Calculated properties

| compound | symmetry | system | theory | remark | integrated spin magnetization in the atom's Voronoi volume [electrons] |
|---|---|---|---|---|---|
| 4H-SiC | - | O_i–B_C center, 4H polytype, charge 0, spin 1/2, on the hexagonal site of C, about Cs symmetry, nucleus: Si with 1 O at 1.85 Å, 3 C at 1.86 to 1.91 Å and 1 B at 2.09 Å, 2.09 Å from the atom with the most spin | PBEsol on HSE06 geometries | this charge is never the stable one | 0.131 |
| monoclinic HfO2 | P21/c | F_i–F_O center, charge +1, spin 1/2, on the O site with 3 Hf at a mean 2.08 Å, about C1 symmetry, nucleus: Hf with 7 O at 2.05 to 2.24 Å, 3.06 Å from the atom with the most spin | DD-PBE0 on HSE06 geometries | a lower, rearranged state exists | -0.006 |